First-principles data

When an ordered monolayer of the carboxylic acid C12H22O2 (R-COOH → RCOO* + H*, R = undec-10-enyl, H* on a surface anion) on bare rutile TiO<sub>2</sub>(110) is calculated with r²SCAN+rVV10 on rev-vdW-DF2 geometries (remark: this kind of calculation missed its lab check; sensitive to the slab's thickness; at one density or more, not every molecule is bonded to the surface; at one density or more, protons moved, so the layer isn't quite the equation's product), the grafting density giving the lowest per-molecule energy (of 2.61, 3.49 and 5.23) is 2.61 molecules/nm².
We ran r²SCAN+rVV10 on rev-vdW-DF2 geometries on an ordered monolayer of the amine C10H6F17N (R-NH2 → RNH2*, R = 1H,1H,2H,2H-perfluorodecyl) on clean α-Al<sub>2</sub>O<sub>3</sub>(1-102) surface (remark: this kind of calculation missed its lab check) and found that its grafting density giving the lowest per-molecule energy (of 2.05, 2.74 and 3.08) is 2.05 molecules/nm².
When an ordered monolayer of the phosphonic acid C2H7O3P (R-PO(OH)2 → RPO3H* + ½ H2, R = ethyl) on clean Ta(110) single-crystal surface is calculated with r²SCAN+rVV10 on rev-vdW-DF2 geometries (remark: this kind of calculation missed its lab check), the grafting density giving the lowest per-molecule energy (of 3.72, 4.35 and 5.21) is 3.72 molecules/nm².